{"formula": "Ti4Pt3NiGe4", "sg": "No. 115", "xc": "r²SCAN", "formation energy [eV per atom]": -0.9}
{"formula": "CaFePN(100) slab", "sg": "No. 129", "case": "5.4-Å-thick slab", "xc": "GGA-PBEsol", "surface energy [J/m²]": 2.0}